| crystal | space group | system | method | remark | result |
|---|---|---|---|---|---|
| MgZnGeO4 | Imma | - | HSE06 | doubtful: it includes the strain energy of another functional's geometry | formation energy -2.05 eV/atom |
| BaGeAs | - | (11-20) film, about 9 Å thick, with Sb for the outermost As | LDA+SOC | - | N(E) within ~0.2 eV of E$_{F}$ 0.383 states/eV per atom |
| Nb$_{2}$Ir$_{2}$GaBi | I$\bar{4}$2d, no. 122 | - | MACE-MPA-0+D3(BJ) (machine-learned potential) | - | formation energy -0.21 eV/atom |
| tritin tetraoxide | P2$_{1}$/c, no. 14 | - | rev-vdW-DF2 | - | atomic volume 16.8 A^3/atom |
| Sr$_{2}$Pd$_{3}$Ge | R$\bar{3}$m, no. 166 | neutral antisite Ge on the Pd sublattice, 24-atom simulation cell | optB88-vdW | - | N(E) within ~0.4 eV of E$_{F}$ 0.447 states/eV per atom |
| Mg3Cd3S5Te | Cm | P substituting for S (site 3 of 5), 1 in 15 | r2SCAN | - | unit-cell edge length a 15.58 Å; lattice parameter b 4.096 Å; c lattice constant 9.965 Å; ⟨d$_{NN}$⟩ (dopant site, 4-fold coordination) 2.510 Å; relative change in mean atomic volume 0.117 % |
| AgAu$_{2}$InSb$_{2}$ | P$\bar{4}$m2, no. 115 | - | r2SCAN | - | unit-cell edge length a 4.650 Å; c lattice constant 6.615 Å |
| MgPt$_{2}$In | P4/mmm, no. 123 | substitutional Zn on the In site, 1 out of 8 | r²SCAN+SOC | - | N(E) within ~0.4 eV of E$_{F}$ 0.250 states/eV per atom |
| potassium iododichloride | C2/c, no. 15 | (001) facet, 8.7-Å-thick slab | PBEsol | - | E$_{vac}$ − E$_{VBM}$ 6.43 eV |
| La2Ni2O5 | P42/m | (110) surface, 9.3 Å film | MACE-MPA-0 (machine-learned potential) | - | surface energy σ 1.00 J m-2 |
| CaMg$_{6}$VO$_{8}$ | P4/mmm, no. 123 | - | r2SCAN | - | unit-cell edge length a 4.331 Å; c lattice constant 8.577 Å |
| TaW$_{3}$N$_{4}$ | P$\bar{6}$m2, no. 187 | - | PBEsol | - | wavenumber of the lowest-lying optical phonon at the Brillouin zone centre (negative if imaginary) 73.11 cm^-1 |
| Mn$_{3}$Ir | Pm$\bar{3}$m, no. 221 | (111) facet, 6.2-Å-thick slab | PBEsol | doubtful | mean NN distance 2.498 Å; film thickness measured between the outermost atomic centers 4.090 Å; shortest interatomic distance 2.494 Å |
| RhNi$_{2}$Zn$_{3}$ | P4/mmm, no. 123 | substitutional Pt on the Ni site, 1 out of 8 | r2SCAN | - | unit-cell edge length a 2.939 Å; c lattice constant 8.606 Å; ⟨d$_{NN}$⟩ (dopant site, 14-fold coordination) 2.715 Å; relative change in mean atomic volume 1.922 % |
| SrAg$_{2}$GaSi | I4mm, no. 107 | (100) facet, 6.7-Å-thick slab | SOGGA | - | N(E) within ~0.2 eV of E$_{F}$ 0.571 states/eV per atom |
| Cu$_{6}$BiO$_{8}$ | Fm$\bar{3}$m, no. 225 | neutral Cu self-interstitial, 30-atom simulation cell | r2SCAN | - | maximum displacement of a host atom from its unrelaxed position 0.069 Å |
| CaMg$_{6}$In$_{4}$ | P$\bar{6}$m2, no. 187 | substitutional Zn on the In site (6-fold site), 1 out of 12 | PBEsol | - | unit-cell edge length a 8.284 Å; c lattice constant 4.544 Å; ⟨d$_{NN}$⟩ (dopant site, 6-fold coordination) 2.797 Å; relative change in mean atomic volume -1.619 % |
| Pd$_{7}$Au$_{5}$ | C2/m, no. 12 | - | GAM | - | N(E) within ~0.4 eV of E$_{F}$ 1.199 states/eV per atom |
| ordered In$_{0.625}$Ga$_{0.375}$Sb | P1, no. 1 | substitutional Sn on the Ga site (site 3 of 3), 1 out of 6 | HSE06 | doubtful: it includes the strain energy of another functional's geometry | energy of substitution 0.91 eV |
| Mg5Zn3O8 | P2/m | neutral O vacancy (site 4 of 4), 32-atom cell, from the pure elements | vdW-DF2 | doubtful: it includes the strain energy of another functional's geometry | formation energy E$_{f}$ 6.08 eV |
| HfMn$_{4}$As$_{2}$ | P4$_{2}$/mnm, no. 136 | (100) facet, 10.4-Å-thick slab | PBEsol | doubtful | surface energy σ 1.91 J m-2 |
| Rh$_{2}$AgGa$_{2}$ | P4/mbm, no. 127 | (100) facet, 10.6-Å-thick slab | PET-MAD-S 1.6 (machine-learned potential) | - | surface energy σ 1.86 J m-2 |
| Ba2SbSnP | P21/m | (010) surface, 6.9 Å film | PBEsol | - | calculated E$_{g}$^dir 0.984 eV |
| RuPdO$_{4}$ | Cmmm, no. 65 | (010) facet, 9.5-Å-thick slab | PBEsol | - | surface energy σ 0.98 J m-2 |